r2SCAN+rVV10 gives Ti grown pseudomorphically on the clean TiN(100) surface (2 atomic layers) an electronic work function (EWF) of 4.07 eV, a d_min between first-ML atoms and substrate N of 2.05 Å, a magnitude of the Hirshfeld spin moment per top-layer atom of 0.69 μ_B and a first moment of the top layer's d-projected DOS relative to E_F of 1.11 eV. ωB97M-V//r2SCAN+rVV10 gives MgCp2 adsorbed on β-Si3N4(0001) with 6.0 F and 6.0 NH per nm² (coverage 0.67 per nm², intact) (remark: not checked against measurements) an energy of adsorption, negative when adsorption is favorable of -0.58 eV. ωB97M-V//ωB97X-D3(BJ) gives the gas-phase dissociation TiCpCl3 → TiCpCl2 + Cl (remark: not checked against measurements) a bond dissociation energy D_0 of 3.39 eV. DD-r2SCAN gives Tc on Hf's site in monoclinic HfO2 (P21/c) (net spin 2 μB at charge -1 and 1 μB at charge -2) (remark: such values missed their lab check) a vertical transition energy for radiative electron capture, initial charge state -1 of 0.33 eV and a Franck-Condon photoionization energy for electron release from charge -2 of 2.10 eV. RPBE//rev-vdW-DF2 gives the reaction Ir(MeCp)(cod)* → Ir(cod)* + (MeCp)* on Ir(211) (cod: 1,5-cyclooctadiene) a transition-state energy relative to the adsorbed reactant of 0.30 eV and a transition-state energy relative to the gas-phase reactant of -0.83 eV. HISS gives Si_i in α-quartz silica (M_tot = 0 μ_B at q = +2, M_tot = 1 μ_B at q = +1, metastable state at q = +1) (remark: other motions may carry the capture; one vibration describes it poorly; such barriers missed their lab check, and real ones can be far lower) a Marcus barrier for hole capture in charge state +1 of 2.10 eV. transition-state theory on CCSD(T)//PBE0-D3(BJ) predicts that the gas-phase reaction Ni(MeCp)2 + H2 → Ni(MeCp)H + MeCpH (remark: not checked against measurements; the saddle lies below the separated products; a large T1 diagnostic; the program warned about an electronic state; oxidative addition wasn't searched) has a lg(k′/s⁻¹) at 200 °C and 100 Pa coreactant partial pressure, pseudo-first-order of -15.6, a lg(k′/s⁻¹) at 300 °C and 100 Pa coreactant partial pressure, pseudo-first-order of -12.2 and a lg(k′/s⁻¹) at 400 °C and 100 Pa coreactant partial pressure, pseudo-first-order of -9.8. transition-state theory on r2SCAN+rVV10 predicts that the reaction C6H6N* + H2 → aniline + H* at a full inhibitor layer of aniline (bound by aniline → C6H6N* + ½ H2; 4.5 per nm²) on clean TiN (100) facet (at a gas pressure of 10 Pa, in a 1.78 nm² simulation cell) (remark: this method missed its lab check on layers' densities and losses) has an Arrhenius activation energy for reaction from the adsorbed state (250 °C) of 0.44 eV, a log10 of the prefactor of the reaction from the adsorbed state in s⁻¹ at 250 °C of 11.8, a decadic logarithm of the rate coefficient in s⁻¹ for reaction out of the adsorbed state at 250 °C of 7.5, a log10(k_−1/s⁻¹) for the reverse step at 250 °C of 11.4, an E_A (Arrhenius) for volatile product desorption at 250 °C of 1.59 eV and a log10 of the product desorption prefactor in s⁻¹ (250 °C) of 18.6.